Simulation summary

Task: estimate the PBE0-D3(BJ)/SMD//B3LYP-D4 result for Si-Si cleavage by F⁻(aq) in SiGe modeled as the SiF₃-Si(SiH₃)(GeH₃)₂ cluster (microsolvated by 3 extra waters, 1 mol/L etchant, associative route) (remark: this method missed its lab check; the change with temperature is unreliable).
Answer: log10(k_Eyring/s⁻¹) per bond at 80 °C with 1 mol/L etchant 5.2

Task: estimate the LC-ωPBE-D3(BJ)/SMD//B3LYP-D4 result for aqueous Sn–N bond cleavage by H2O in Sn(OH)₃-NHSn(OH)₃ (oxidized Sn nitride surface cluster) (+3 explicit H2O, pure H2O, hydrolysis) (remark: this method missed its lab check; the change with temperature is unreliable; the metal has fewer neighbors than in many solids, so may react far more easily than its film; the metal may hold too few waters; ωB97M-V's barriers on metals are below measured ones; forms with a further bridge, which can be much lower, were left out).
Answer: log10 of the per-bond transition state theory rate in s⁻¹ at 80 °C in pure H2O 2.2 and log10 of the per-bond transition state theory rate in s⁻¹ at 160 °C in pure H2O 4.0